First-principles data

According to PBEsol, MnGaSn(001) (space group I4/mmm, No. 139) (12.2 Å thick film) has an average DOS within approximately ±0.2 eV of the Fermi level of 0.731 states/eV per atom, a spin polarisation of the electronic states near the Fermi level of 23.02 % and a maximum atom-resolved spin moment of 2.309 Bohr magnetons.